Simulation summary

formula, space group, method, remark, result
BaLaAuTe3, "P2_1/m, #11", PBEsol, -, hole mass (harmonic mean over directions) 0.502 m_e
ordered Zn0.5Cd0.5AlCl4, "P1, #1", r²SCAN+D3(BJ), doubtful, hole mass (harmonic mean over directions) 3.085 m_e
AlInGa4P2As4, "C222, #21", HSEsol, -, hole mass (harmonic mean over directions) 0.189 m_e; shear modulus (Hill average) 46.49 GPa; Young's modulus (Hill average) 116.8 GPa; highest zone-centre vibration of the computed cell 390.7 cm⁻¹; energy of mixing from InGa2PAs2 and AlGa2PAs2 in the I-4m2 structure -0.048 meV/atom; Poisson's ratio (Hill average) 0.256
RbLaPbF6, "P3, #143", TASK, -, hole mass (harmonic mean over directions) 4.781 m_e
MgGa4As4Se, R3m, PBEsol, -, hole mass (harmonic mean over directions) 0.086 m_e
TaMnIrAl, F-43m, r2SCAN, doubtful: the gap is so narrow that the bands may be inverted, hole mass (harmonic mean over directions) 0.511 m_e
Ba2Sr2Ti2Se5S3, P1, SCAN+rVV10, doubtful, hole mass (harmonic mean over directions) 1.293 m_e
ordered CdS0.2Se0.2Te0.6, "R3m, #160", SCAN+rVV10, -, hole mass (harmonic mean over directions) 0.195 m_e
LiLuS2, "P-3m1, #164", WC, -, hole mass (harmonic mean over directions) 0.465 m_e
Li2MgCl4, "Cmmm, #65", PBEsol, doubtful, hole mass (harmonic mean over directions) 1.459 m_e
ScBr2Cl, "P1, #1", r²SCAN+D3(BJ), -, hole mass (harmonic mean over directions) 1.312 m_e; highest zone-centre vibration of the computed cell 330.1 cm⁻¹; energy of mixing from ScBr3 and ScCl3 in the R-3 structure 3.268 meV/atom
AlPS3Se, "P1, #1", LDA, doubtful, hole mass (harmonic mean over directions) 0.940 m_e
Ga6Se5S, "P3m1, #156", rVV10, -, hole mass (harmonic mean over directions) 0.136 m_e; shear modulus (Hill average) 18.18 GPa; Young's modulus (Hill average) 45.91 GPa; elastic constant C11 89.10 GPa; elastic constant C12 23.76 GPa
Na3AlAsP, "C2/m, #12", r²SCAN+D3(BJ)-ATM, doubtful, hole mass (harmonic mean over directions) 1.586 m_e
Cs4Cd2Se3S, Cm, r²SCAN+D3(BJ)-ATM, doubtful, hole mass (harmonic mean over directions) 1.724 m_e
Mg2AuGaSe4, "I-42m, #121", r²SCAN+D3(BJ), doubtful, hole mass (harmonic mean over directions) 0.574 m_e
Li2PbGeSeS3, "Cm, #8", MS0, -, hole mass (harmonic mean over directions) 0.467 m_e; energy of mixing from Li2PbGeSe4 and Li2PbGeS4 in the I-42m structure 0.714 meV/atom
Hg2V2O7, "C2/m, #12", optB88-vdW, -, hole mass (harmonic mean over directions) 1.614 m_e
CaInAlS4, "Cmcm, #63", r²SCAN+rVV10, doubtful, hole mass (harmonic mean over directions) 1.359 m_e
Sr2NF (strontium nitride fluoride), "Fd-3m, #227", LDA, doubtful, hole mass (harmonic mean over directions) 5.259 m_e
BeAl2SiN4, "I-42m, #121", LMBJ, doubtful, hole mass (harmonic mean over directions) 0.797 m_e
Li2BaSnO4, "I-42m, #121", r2SCAN, doubtful, hole mass (harmonic mean over directions) 1.568 m_e
Lu2InGaN4, Amm2, r2SCAN, -, hole mass (harmonic mean over directions) 1.170 m_e
ordered Mg0.5Hg0.5Te, "I-42d, #122", r²SCAN-L, -, hole mass (harmonic mean over directions) 0.277 m_e